| crystal | space group | theory | result | experiment |
|---|---|---|---|---|
| CuMgSi2O6 | C2/c, no. 15 | HSE06 | computed minimum direct energy gap 3.86 eV | - |
| MoRh5Ga4 | P4/mmm, no. 123 | r2SCAN | wavelength of the reflectance dip 400 nm; reflectivity at the bottom of the spectral dip 49 % | - |
| Mg6Cu2Al | Immm, no. 71 | r2SCAN | ρλ product along the least favorable axis 18.2 ×10⁻¹⁶ Ω m² | - |
| Pb3MgTa2O9 | P-3m1, no. 164 | r2SCAN shifted to the HSE06 gap | long-wavelength index of refraction 2.40; electronic dielectric constant 5.76; n at 589 nm 2.50; optical birefringence (λ → ∞) 0.009; birefringence Δn at 589 nm 0.011; V-number 20 | Pb3MgTa2O9 (cubic perovskite, Pm-3m): refractive index = 2.475 (single crystal) |
| Sc3Hg4Cd | R-3m, no. 166 | r2SCAN | electronic density of states at the Fermi level N(EF) 0.53 per eV per atom | - |
| Rh3PtGe2 | Pmc2_1, no. 26 | r2SCAN | R(450 nm) 52 %; R(550 nm) 54 %; R(633 nm) 56 %; R(650 nm) 57 % | - |
| Y8P3Se4S | R-3m | r2SCAN | light transmittance τv of a 10 nm layer 80 %; width of the hyperbolic region 0.18 eV; average interband ε₂ between 800 and 2500 nm 8.8 | - |
| BaMn2(P2O7)2 | P-1, no. 2 | r2SCAN+U | per-atom electron population of the occupied Ba(5p) states 6.0; occupied Ba 5p band center relative to the valence band maximum -11.00 eV; per-atom electron population of the occupied Mn(3d) states 4.8; occupied Mn 3d band center relative to the valence band maximum -3.50 eV; per-atom electron population of the occupied P(3p) states 1.1; occupied P 3p band center relative to the valence band maximum -5.85 eV | - |
| LaSiBi | Cmcm | r2SCAN+rVV10 | shortest Si–Si distance 2.41 Å; shortest Si–Bi distance 2.67 Å; shortest La–Si distance 3.17 Å | - |
| MnCoRhGe | F-43m, no. 216 | r2SCAN | rigidity modulus 80.8 GPa; Young modulus 213 GPa; Poisson's coefficient ν 0.32; mass per unit volume 9.39 g cm⁻³; K 198 GPa; universal elastic anisotropy index 0.72 | - |
| Sr8P5F | I-4, no. 82 | HSE06 | computed Eg 1.70 eV | - |
| Cu2CdI2Br2 | P2, no. 3 | r2SCAN+rVV10 | hole mass along an axis tilted 12° from [101] 1.3 m_0; mh* (∥ b) 1.8 m_0; hole mass along an axis tilted 11° from [10−1] 3.3 m_0 | - |